{"compound": "ScAlN2", "space_group": "P4/nmm", "method": "r2SCAN+rVV10", "volume [Å³ per atom]": 10}